compound	space group	system	theory	remark	result
AlN (0001̄) surface, H-covered	-	reaction CH3(g) + H* → CH4(g) (abstraction by a radical) at a surface N atom, H atop 3 of 4 outermost atoms, 1.00 nm² lateral cell	HSE06-D3(BJ)//r²SCAN+rVV10	not checked against measurements	adsorption energy E_ads of the reactant (negative = exothermic) -0.26 eV; reaction energy after byproduct desorption, relative to the separated reactants 0.10 eV; ΔE_rxn from separated reactants to products still adsorbed on the surface -0.12 eV; gaseous product desorption energy 0.22 eV
the aqueous cleavage of the Ta-O bond of TaO(OH)2-OTaO(OH)2 (a cluster model of Ta2O5) by OH⁻	-	4 further explicit waters, etchant at 1 mol/L, hydrolysis	ωB97M-V/SMD//B3LYP-D4	this method missed its lab check; the metal has fewer neighbors than in many solids, so may react far more easily than its film; the metal may hold too few waters; ωB97M-V's barriers on metals are below measured ones; forms with a further bridge, which can be much lower, were left out	Δ‡G at 25 °C (greatest increase from the reactants or any preceding local minimum) 56.7 kJ mol⁻¹; log10 of the per-bond transition state theory rate in s⁻¹ at 25 °C in 1 M etchant 2.9
alpha-Al₂O₃	No. 167	C_{Al}-C_{O} pair, charge 0, spin 1/2, about C1 symmetry, nucleus: C with 1 C at 1.34 Å and 3 Al at 2.06 to 2.23 Å, part of the defect and with the most spin	r²SCAN on HSE06 geometries	-	spin-up minus spin-down electron count in the atom's Voronoi cell 0.691 electrons
SiH₂I₂ on fluorinated TiO₂(101) (anatase) carrying 5.2 terminal F and 5.2 bridging F per square nanometre	-	coverage 0.86 per nm², reacted: split into SiH2FI (with F from the surface, unbound) and I (on Ti), 1 I-Si bond opened	HSE06-D3//r²SCAN+rVV10	not checked against measurements; other products may be lower	adsorption energy of the reacted state relative to the gas-phase molecule (negative if exothermic) -0.90 eV
rearranged form of amorphous HfO2 with F, then modified (O replaced by 2 F: 2.5 per nm²)	-	recoil ejection of HfF4 from the surface, kick along the outward normal to the group HfF4 as a whole with ligands that it shared with its neighbours, which has 1 Hf-F, 1 Hf-O and 3 F-Hf bonds to the surface and whose Hf lies 1.86 Å below the highest atom, 1.19 nm² cell at 0 K, one trajectory after a recoil of 9.157 eV	r²SCAN molecular dynamics	may be off, as the trajectory didn't conserve energy well; a learned potential made the glass	E_kin,⊥(HfF₄) at t = 20.04 fs 7.43 eV; E_kin,⊥(HfF₄) at t = 44.04 fs 4.74 eV; E_kin,⊥(HfF₄) at t = 74.04 fs 2.70 eV; E_kin,⊥(HfF₄) at t = 116.04 fs 1.49 eV; E_kin,⊥(HfF₄) at t = 167.04 fs 1.08 eV; E_kin,⊥(HfF₄) at t = 224.04 fs 0.86 eV
amorphous phase of In-Ga-Zn-O with 3:1:1 cation stoichiometry	-	Ga atom (bonded to 5 O at 1.91 to 1.97 Å), pristine structure from quench run 8	r²SCAN with semicore states	such values missed their lab check; a learned potential made the glass	quadrupole interaction constant C_Q of the ⁷¹Ga nucleus 21.2 MHz
gas-phase reaction Sc(N(CH₃)₂)3 + Si₂H₆ → ScH(N(CH₃)₂)2 + CH₃N(CH₃)SiH₂SiH₃	-	-	ωB97M-V//ωB97X-D3(BJ)	not checked against measurements; the saddle lies below the separated products	activation enthalpy at 298 K relative to the separated reactants on the singlet surface -20.7 kJ mol⁻¹
F on As's site in free-standing monolayer arsenene (buckled honeycomb)	-	-	rev-vdW-DF2	depends on the cell's size; the same atoms are lower as another defect; such values missed their lab check	trap level E_t − E_v (0/+) -0.35 eV; trap depth E_c − E_t (0/+) 1.91 eV; ε(+1/0) vs. vacuum -5.84 eV
the reaction I2* → 2 I* on Al-terminated D023-ZrAl3(110)	-	-	rev-vdW-DF2	this method missed its lab check; no saddle was found on the path	proposed-path barrier height above the adsorbed initial state 0.00 eV; highest energy on the proposed pathway, relative to the vapour-phase reactant -1.54 eV
4H-SiC	P63mc	vanadium (V, which isn't a vacancy) on Si's site next to a vacancy of C, on the hexagonal site of C and the hexagonal site of Si, net spin 0 μB at charge -1 and 1 μB at charge -2, in a metastable form at charge -2	HSE06 hybrid DFT	such barriers missed their lab check, and real ones can be far lower	Marcus activation energy for electron capture by the defect in charge state -1 0.02 eV
N₂ adsorbed on Al/Cu-terminated θ-CuAl₂(101)	-	-	detailed balance with unit sticking on r²SCAN+rVV10//rev-vdW-DF2	the same calculation in rev-vdW-DF2 missed its lab check on binding energies	log₁₀ of the desorption rate coefficient in s⁻¹ at 200 °C 12.4; log₁₀ of the desorption rate coefficient in s⁻¹ at 300 °C 12.4; log₁₀ of the desorption rate coefficient in s⁻¹ at 400 °C 12.3
monoclinic ZrO₂	-	Os_{Zr}, charge 0, spin 1, about C1 symmetry, nucleus: O with 1 Os at 2.05 Å and 3 Zr at 2.18 to 2.33 Å, 2.05 Å from the atom with the most spin	HSE06 hybrid DFT	-	smallest-magnitude principal value of the ¹⁷O hyperfine tensor 2.32 MHz; ¹⁷O principal hyperfine coupling constant (middle by magnitude) -8.38 MHz; principal component of A(¹⁷O) with the largest absolute value -9.95 MHz; A_iso^core(¹⁷O) 4.17 MHz
Mo₂C	No. 60	vacancy-assisted manganese migration, Mo-site substitution plus Mo vacancy, a < c < b cell convention	PBEsol on r²SCAN geometries	-	magnetic moment of Mn in the lowest-energy state 2.06 Bohr magnetons
amorphous oxide of In and Ga in the atomic ratio 1:1	-	O atom (bonded to 1 In and 3 Ga; 3.84 Å from the defect) at an O vacancy (charge +2; the missing O was bonded to 4 In; nearest metals In at 2.1 Å, In at 2.2 Å, In at 2.2 Å, In at 2.2 Å and Ga at 3.4 Å)	r2SCAN meta-GGA	not checked against measurements; a learned potential made the glass; without the cell's charged background, about 0.2 eV higher per unit of positive charge; with the core hole its sign may differ	O 1s XPS binding energy shift (initial-state approximation) referenced to the mean of all O sites in the defect-free film 0.19 eV; initial-state contribution to the O 1s binding energy shift, referenced to the same atom with no defect present -0.13 eV
MgO	No. 225	Ga_{Mg}-Sc_{Mg} pair, ground-state configuration in each charge state	HSE06 hybrid DFT	not checked against measurements	lowest eigenvalue of the elastic dipole tensor in charge state 0 (positive for lattice expansion) 11.3 eV; second-largest principal component of the elastic dipole tensor for charge state 0 (positive if the defect expands the lattice) 15.9 eV; largest principal value of the elastic dipole tensor in charge state 0 (positive for lattice expansion) 19.9 eV
MoCl4 adsorbed on Mo(321) precovered with 7.2 Cl per nm²	-	1.11 nm² cell	r²SCAN+rVV10//rev-vdW-DF2	the same calculation in rev-vdW-DF2 missed its lab check on clean surfaces; the layer rearranges into a higher form than its reference, and a lower one may exist; an adsorbed state may be short-lived; it may split as it lands	energy of adsorption (negative = exothermic) -3.45 eV; weakening of adsorption relative to the clean surface (positive if weaker) 2.76 eV
clean Si(001)-2×1	-	band of the wag of H bonded to Ge and Si (mixed with the torsion of GeH2 bonded to Ge; one mode per cell) at the reacting site after the step Ge2H6(g) → Ge2H5* + H* (at neighbouring atoms of two dimers in one row (bare Si and bare Ge)), 2.4 nm² cell	r²SCAN+rVV10	the product may have lower forms	harmonic frequency 753 cm^-1; harmonic wavenumber ν̃ of the deuterated analogue (D instead of H) 533 cm^-1
tetragonal SrTiO3	I4/mcm	Tc on Ti's site, charge -1, spin 1, about C2h symmetry, nucleus: Tc with 6 O at 1.98 to 2.02 Å, part of the defect and with the most spin	r²SCAN on HSE06 geometries	not checked against measurements; some of the distortion may be the host's own	⁹⁹Tc quadrupole coupling χ = eQV_zz/h -11.9 MHz
BN	No. 216	Ni_{B}, charge 0, spin 3/2, about Td symmetry, nucleus: B with 4 N at 1.56 to 1.57 Å, 4.44 Å from the atom with the most spin, mean of 12 alike	HSE06 hybrid DFT	in a test radical the isotropic part was over 25% off the all-electron value	principal ¹¹B hyperfine coupling constant of smallest magnitude 0.37 MHz; intermediate-magnitude principal value of A(¹¹B) -0.51 MHz; ¹¹B hyperfine tensor eigenvalue of largest magnitude -0.52 MHz; core contribution to A_iso(¹¹B) 0.03 MHz
clean p(2×2)-reconstructed Ge(100) surface with asymmetric dimers	-	band of the twist of CH2 bonded to C and N (mixed with the rock of CH3 bonded to C; 4 modes per cell) at the reacting site after the step Hf(NEtMe)4 → Hf(NEtMe)3* + NEtMe*, in-plane cell area of 1.3 nm²	DFT (PBEsol)	not checked against measurements; another conformer than in r2SCAN+rVV10; the product may have lower forms; rough, from few k-points	infrared intensity per cell, sum of the two in-plane polarizations 88 km/mol
HfZrO4	Pc	C on O's site next to Mg on Hf's site, polar orthorhombic phase, Hf and Zr in alternate (001) planes, charge +1, spin 1/2, on the O site with 2 Hf and 1 Zr at a mean 2.11 Å, about C1 symmetry, nucleus: Hf with 6 O at 2.10 to 2.27 Å and 1 C at 2.26 Å, 2.26 Å from the atom with the most spin	DD-PBE0 on HSE06 geometries	this charge is never the stable one	spin-up minus spin-down electron count in the atom's Voronoi cell 0.056 electrons
hydroxylated bixbyite In2O3(111), with 3.4 bridging OH per nm²	-	reaction O-H* + InBr3 → O-InBr2* + HBr (first ligand exchange), 1.78 nm² cell	ωB97M-V//r²SCAN+rVV10	not checked against measurements	E_ads before reaction (negative = bound) -2.58 eV; net reaction energy including product desorption, from separated reactants to separated products -0.24 eV; energy of reaction from isolated reactants to isolated products, at the best site identified -0.53 eV; reaction energy to the adsorbed product state, referenced to the separated reactants, before desorption -0.60 eV; product desorption energy 0.36 eV
Zn at the Σ19 (331)[11̄0] symmetric-tilt GB of fcc Cu	-	on Cu sites, solute coverage 0.9 atoms/nm²	LAK + Landauer transport	the same calculation in r2SCAN missed its lab check on pure metals' clean boundaries; may not be converged	solute-induced increase in specific grain boundary resistance 0.001 fΩ m²; area-specific resistance 0.265 fΩ m²; average electron reflection coefficient 23.4 %; G/A (Landauer) 0.8832 ×10¹⁵ S/m²
amorphous oxide of In and Zn in the atomic ratio 1:5	-	O atom (bonded to 2 In and 2 Zn at 1.94 to 2.17 Å), pristine structure from quench run 4	r²SCAN with semicore states	such values missed their lab check; a learned potential made the glass	electric quadrupole coupling constant C_Q of the O-17 nucleus -1.12 MHz